unsupported 5-cation-layer HfO2 (-111) slab cleaved from the monoclinic P21/c phase, 1 O replaced by 2 F apiece on each surface per 44 Å² cell by PBEsol on r2SCAN+rVV10 geometries (remark: not checked against measurements) => surface energy (mean of both faces, relative to the crystal and free HF and H2O at 0 K) 0.35 J m⁻², energy with respect to the bulk monoclinic (P21/c) phase and isolated HF and H2O molecules at 0 K 95.2 meV per cation, substitution energy per O replaced with 2 F, relative to the clean slab, with HF as reactant and H2O as by-product (negative if exothermic) -2.252 eV, unsigned vacuum potential jump ΔV_vac between opposite faces 0.00 eV
freestanding Hf0.5Zr0.5O2 membrane with (001) faces and 6 cation layers, derived from the antipolar orthorhombic Pbca polymorph, Miller indices referred to a 10.0 × 5.2 × 5.1 Å cell, alternating Hf and Zr planes, under -3% biaxial strain, clean surfaces by LDA on r2SCAN+rVV10 geometries (remark: not checked against measurements) => surface energy (mean of both faces, relative to the equally strained crystal) 2.04 J m⁻², energy difference ΔE relative to the undeformed monoclinic (P21/c) bulk crystal 594.9 meV per cation, energy of the equally strained parent crystal relative to the unstrained bulk monoclinic (P21/c) phase 72.1 meV per cation, unsigned vacuum potential jump ΔV_vac between opposite faces 0.00 eV
a free-standing (010) film of 6 cation layers cut from monoclinic (P21/c) ZrO2, with 1 × (3 O replaced by 2 N) on each face per 27 Å² cell by r2SCAN on r2SCAN+rVV10 geometries (remark: not checked against measurements) => surface energy (mean of both faces, relative to the crystal and free NH3 and H2O at 0 K) 5.00 J m⁻², energy with respect to the bulk monoclinic (P21/c) phase and isolated NH3 and H2O molecules at 0 K 1392.4 meV per cation, energy to replace 3 O of the bare film with 2 N, using NH3 and producing H2O (negative if favored) 6.033 eV, unsigned vacuum potential jump ΔV_vac between opposite faces 0.00 eV
free-standing brookite TiO2(100) slab with 6 cation layers, hkl in the 9.2 × 5.4 × 5.1 Å cell setting, 1 H2O/28 Å² adsorbed on each face by one-shot HSE06 on r2SCAN+rVV10 orbitals and geometries (remark: the same calculation in r2SCAN+rVV10 missed its lab check) => surface energy (mean of both faces, relative to the crystal and free H2O at 0 K) 0.33 J m⁻², average adsorption energy E_ads per H2O molecule, referenced to the clean slab (negative if favourable) -1.125 eV